Calculated properties

We ran r2SCAN + T-matrix and Boltzmann transport on a Co atom occupying a Zn lattice site (Co_Zn) in ZnO (neutral, 3 unpaired electrons, averaged over directions) (remark: this method missed its lab check; leaves out scattering by the defect's spin or reorientation; the change in the bonds probably reaches beyond the atoms calculated) and found that its lattice heat conductivity for 1 × 10¹⁷ defects per cubic centimetre at 300 K is 48.1 W/(m·K), its lattice thermal conductivity at 300 K for a defect concentration of 1 × 10¹⁸ cm⁻³ is 48.1 W/(m·K), its phonon contribution to the thermal conductivity at 300 K with 1 × 10¹⁹ defects per cm³ is 48.1 W/(m·K), its lattice contribution to the thermal conductivity at 300 K with 1 × 10²⁰ defects per cm³ is 47.7 W/(m·K) and its phononic thermal conductivity at 300 K with 1 × 10²¹ defects per cubic centimetre is 44.4 W/(m·K).
When interstitial N in 4H-SiC (space group P63mc) (4H polytype, charge -1, no free-carrier scattering, 1e20 defects/cm³, averaged over directions) is calculated with r2SCAN + T-matrix and Boltzmann transport (remark: this method missed its lab check on dopants that give free carriers; the defect's scattering is probably a little low), the phonon thermal conductivity at 300 K with mean free paths limited to 20 nm by boundary scattering is 25.1 W/(m·K), the phonon thermal conductivity at 300 K with mean free paths limited to 100 nm by boundary scattering is 53.3 W/(m·K) and the phonon thermal conductivity at 300 K with mean free paths limited to 1000 nm by boundary scattering is 92.5 W/(m·K).